Simulation summary

Formula & Symmetry & System & Functional & Remark & Result & experiment \\
\hline
WNi4 & I4/m & (101) surface, 6.0 Å film & hybrid DFT (HSE06) & - & electron work function 4.77 eV & - \\
InAl4As3Sb2 (100) surface & C2, No. 5 & 14.1 Å film & HSEsol & - & conduction band minimum below the vacuum level 4.37 eV & - \\
Au2In (101) surface & I4/mcm, No. 140 & 6.8 Å film & PET-OMat-S (machine-learned potential) & - & specific surface energy 0.51 J/m2 & - \\
Be2HgZnSe4 & Cm & As substituting for Se (next to 3 Be and 1 Zn), 12.5% As & DFT (r2SCAN) & - & length of lattice vector a 13.26 Å; b lattice parameter 3.832 Å; c-axis length 6.754 Å; average of the 4 shortest interatomic distances from the doping site 2.303 Å; relative variation of the volume per atom -1.103 % & - \\
RbNbAsO5Cl (100) surface & P4/nmm, No. 129 & 6.7 Å film & DFT (r2SCAN) & - & E_vac − E_VBM 7.26 eV & - \\
kyanite (Al2SiO5) & P-1, No. 2 & silicon-site indium (In_Si) (site 1 of 2), 1 in 4 & DD-RSH-CAM & doubtful & theoretical largest spacing between adjacent energy levels near the Fermi level 5.179 eV & undoped Al2SiO5 (kyanite, P-1): band gap = 9.4 eV (300 K, normal-incidence specular reflectance) \\
NbW3S2Se6 & Imm2, No. 44 & tungsten-site aluminum (Al_W) (next to 6 Se), 1 in 6 & optB88-vdW & doubtful: it includes the strain energy of another functional's geometry & substitution energy E_sub 2.18 eV & - \\
Pb4Cd2SnTe7 & Cm & neutral Cd-on-Pb antisite (site 2 of 4), 42-atom cell, from the pure elements & DFT (LDA) & doubtful: it includes the strain energy of another functional's geometry & energy of formation 0.52 eV & - \\